First-principles data

With HSE06 on r2SCAN geometries, we obtain for a Ga atom (neighbours O at 1.81, 1.83 and 1.94 Å; H at 1.58 Å; nearest metal Zn at 3.06 Å; 1.58 Å from the defect) at an O vacancy holding one H (charge -1; as H on metal; the missing O was bonded to 1 In, 1 Ga and 1 Zn; nearest metals Zn at 1.6 Å, Ga at 2.0 Å, In at 2.5 Å, Ga at 3.2 Å and Zn at 3.7 Å) in low-density amorphous InGaZnO4 (4.75 g/cm³) (remark: such values missed their lab check; a learned potential made the glass; metals trap two of the electrons, and in HSE06 such forms are almost never as stable as charge +1) a ⁷¹Ga QCC (C_Q) of 23.5 MHz and a quadrupolar asymmetry of 0.54.